Compound, Space group, System, Method, Remark, Result
surface reaction Co(CH₃NC(CH₃)NCH₂)(Me-amd)(ads) → Co(Me-amd)(ads) + CH₃NC(CH₃)NCH₂(ads) on CoSi(100) (Co/Si termination), -, "Me-amd: N,N'-dimethylacetamidinate", r2SCAN+rVV10//rev-vdW-DF2, this method puts whole depositions too far uphill; the energy of spin polarization is rev-vdW-DF2's; the slab's lower magnetic state isn't used, ΔE_rxn (species adsorbed separately) 0.12 eV
gaseous ZnMe(OSiH3), -, name: methyl(siloxo)zinc, ωB97M-V without VV10//ωB97X-D3(BJ), -, net dipole moment 2.44 D
the Mo adatom on bcc Mo(110), -, "in a larger cell of 126 sites, ideal cut", DFT-PBEsol, not checked against measurements, E^f with respect to bulk 1.21 eV
Ge, -, "substitutional O dopant, overall spin moment 1 μB when the defect charge is -1, 0 μB when it is -2", HISS, "it has rearranged away from the named sites; such barriers missed their lab check, and real ones can be far lower", "ΔE_b for electron capture, q = -1 (classical, from potential energy curves along the configuration coordinate) 0.04 eV; ΔE_b for e⁻ capture (Marcus), initial charge state -1 0.03 eV; non-radiative hole-capture barrier by Marcus theory, starting from charge state -2 0.70 eV"
Al3Sc, Pm-3m, "free-standing 1.02 nm thick (100) film, 5 atomic layers, both faces Al-terminated, with 6 F atoms/nm² adsorbed in an ordered layer on the top face", RPBE on rescaled r2SCAN geometries, this method missed its lab check on elements' work functions, WF (avg. of top and bottom faces) 4.14 eV
β-ZrF4(100), -, "reaction Zr* + 4 F* + 4 HBr(g) → Zr vacancy + ZrBr4(g) + 4 HF(g) at a top Zr atom (originally bonded to 6 F), 1.54 nm² cell", rev-vdW-DF2//r2SCAN+rVV10, r2SCAN+rVV10 missed its lab check on which materials etch, overall reaction energy per removed atom 3.41 eV
(011̄2) surface of GaF₃ with one extra GaF₃ unit, -, "reaction GaCl* + 2 F* → GaF2Cl(g) at the added Ga atom (originally bonded to 6 F), surface unit cell of 2.01 nm²", rev-vdW-DF2//r2SCAN+rVV10, not checked against measurements, E_des of the etch product 2.09 eV
isolated system of one neutral iodine atom and one neutral lutetium atom, -, "different orbitals for different spins, lowest state found", scalar-relativistic Hartree-Fock, unlike r2SCAN's, net unpaired electron count at an internuclear distance of 0.4 Å 2; net unpaired electron count at an internuclear distance of 1.2 Å 2; net unpaired electron count at an internuclear distance of 1.3 Å 2
wurtzite-structure AlN containing 16.7 at.% calcium and 16.7 at.% titanium relative to total cations, -, "(0001) growth plane, +1% biaxial strain, disorder represented by a single quasi-random Al₃₂Ca₈Ti₈N₄₈ supercell", DFT (LDA), not checked against measurements, v_L along c at constant D 8.48 km s⁻¹
gaseous WS2, -, name: tungsten disulfide, ωB97M-V without VV10//ωB97X-D3(BJ), a ground state's spin is unsure, net dipole moment 3.37 D
amorphous SiO₂ with 4.1×10¹⁴ OH/cm², -, "tricarbonyl(1,3-cyclohexadiene)ruthenium adsorbed on a full inhibitor layer of acetic acid (bound by AcOH + OH* → C2H3O2* + H2O; 3.4 per nm²), 1.45 nm² surface unit cell", transition-state theory on optB88-vdW//r2SCAN+rVV10, not checked against measurements; one patch of a glass that a learned potential made; the slab has a lower form; with estimated vibrations, "Arrhenius activation energy of molecular desorption at 250 °C 0.83 eV; lg(k_des/s⁻¹), molecular desorption, T = 150 °C 8.2; lg(k_des/s⁻¹), molecular desorption, T = 250 °C 10.1; lg(k_des/s⁻¹), molecular desorption, T = 350 °C 11.4"
fluorine interstitial in melt-quenched amorphous InGaZnO₄ (270 K/ps), -, "site of a three-coordinate fluoride anion at charge -1, F bound to two Zn atoms at 1.99 and 2.36 Å and one In at 2.09 Å, Fermi energy at the conduction band edge, with respect to ½F₂", DFT-HSE06, a learned potential made the glass; not checked against measurements; one site in one model, formation energy in charge state -1 -3.14 eV
"aqueous cleavage of the In-O bond of In(OH)2(H2O)-OSn(OH)3 (a cluster model of an oxide of In, Ga, Zn or Sn, such as IGZO or ITO) by oxalic acid", -, "3 additional explicit waters, etchant concentration 1 mol/L, via initial coordination of the entering group to the metal", ωB97M-V/SMD//B3LYP-D4, "this method missed its lab check; includes the metal's uptake of water; the metal may hold too few waters; forms with a further bridge, which can be much lower, were left out", "E_el(reactant complex) − E_el(separated reactants) -84.0 kJ mol⁻¹; electronic energy of the first saddle point (In–O bond formation) measured from the separated reactants -53.3 kJ mol⁻¹; ΔE_el(INT1, bond intact, new non-aqua ligand on the metal) vs. separated reactants -133.4 kJ mol⁻¹; ΔE_el of INT2 vs. separated reactants (scissile bond intact, new non-aqua ligand on the metal) -162.0 kJ mol⁻¹; TS3 electronic energy (In-O bond breaks, vs. free reactants) -96.8 kJ mol⁻¹; electronic energy of the product complex relative to the isolated reactants -102.4 kJ mol⁻¹"
gas-phase dissociation Ru(CO)(PMe3)⁺ → Ru(PMe3) + CO⁺, -, -, ωB97M-V//ωB97X-D3(BJ), not checked against measurements; far from the other functionals, dissociation energy at 0 K 10.38 eV
CH₃C(CH₃)NH(ads) → CH₃C(CH₃)N(ads) + H(ads) on ε-TaN(101̄1) (N termination), -, -, harmonic transition-state theory on rev-vdW-DF2, this method missed its lab check on barriers, "log10 of the forward rate coefficient in s⁻¹ at 200 °C -0.9; log10 of the forward rate coefficient in s⁻¹ at 300 °C 1.6; log10 of the forward rate coefficient in s⁻¹ at 400 °C 3.4; log10(k_rev/s⁻¹) at 300 °C, per site at unit coverages -3.0; log10 of the reactive sticking coefficient at 300 °C 0.0"
gas-phase reaction As(tBu)Cl2 → AsCl2 + tBu, -, -, a collision-limit estimate on r2SCAN-D4//PBE0-D3(BJ), not checked against measurements, log10 of the upper-bound first-order rate constant (s⁻¹) in the high-pressure limit at 200 °C -3.2; log10 of the upper-bound first-order rate constant (s⁻¹) in the high-pressure limit at 300 °C 0.9; log10 of the upper-bound first-order rate constant (s⁻¹) in the high-pressure limit at 400 °C 3.7